Simulation summary

triclinic calcium magnesium niobium nitride CaMg3Nb2N6 [P1] by DFT-PBEsol -> formation energy from the elements -1.17 eV/atom
tetragonal VRuAg2 intermetallic [P4/nmm], (101) surface plane, slab thickness = 8.6 Å by DFT (r2SCAN) -> E_surf 1.86 J/m^2
tetragonal lanthanum nickel aluminum germanide La2Ni3AlGe4 [P-4m2], gallium atom occupying a germanium lattice site (Ga_Ge) (site 1 of 3), doped with 25% gallium by HISS -> density of electronic states g(E) within roughly 0.4 eV on either side of the Fermi level 0.316 states/eV per atom
tetragonal cesium lead fluoride CsPb2F5 [I4/mmm] by vdW-DF3-opt1 -> calculated maximum bandgap in the neighbourhood of the Fermi energy 3.737 eV, calculated E_LUMO − E_HOMO 3.737 eV
tetragonal RhNi3Al4 intermetallic [P4/mmm], manganese atom occupying a nickel lattice site (Mn_Ni) (site 1 of 2), 1 in every 12 substituted by DFT-PBEsol -> density of electronic states g(E) within roughly 0.4 eV on either side of the Fermi level 0.488 states/eV per atom
orthorhombic BaVNiAsP [C222_1] by PBEsol+DMFT -> largest local d moment surviving at long times in the paramagnet 0.923 μ_B, largest instantaneous d-shell magnetic moment 2.070 μ_B, quasiparticle mass enhancement 1.879
tetragonal Pt5Cu4 intermetallic [I4/mmm], (100) surface plane, slab thickness = 12.1 Å by r2SCAN+SOC (remark: doubtful: it includes the strain energy of another functional's geometry) -> E_surf 1.82 J/m^2
orthorhombic cadmium zinc sulfide CdZnS2 (110) surface [Pmn2_1], slab thickness = 10.2 Å by rev-vdW-DF2 (remark: doubtful: it includes the strain energy of another functional's geometry) -> E_surf 0.48 J/m^2